First-principles data

At the r²SCAN molecular dynamics level, the C primary knock-on atom (PKA) in SiC (P6_3mc, No. 186) (4H, [-1 0.52 0.48 0.73] PKA from one of the symmetry-inequivalent sites, CN = 4 (Si), 192-atom box, 0 K, 45° off a NN direction, impact parameter b = 0.9 Å for Si at 4.3 Å downrange) shows a maximum PKA displacement at a recoil energy of 11.9 eV of 1.51 angstrom, a maximum PKA displacement at a recoil energy of 14.3 eV of 1.75 angstrom, a maximum PKA displacement at a recoil energy of 17.2 eV of 2.08 angstrom, a maximum PKA displacement at a recoil energy of 20.6 eV of 2.60 angstrom, a maximum PKA displacement at a recoil energy of 24.8 eV of 3.38 angstrom and a maximum PKA displacement at a recoil energy of 27.1 eV of 4.39 angstrom.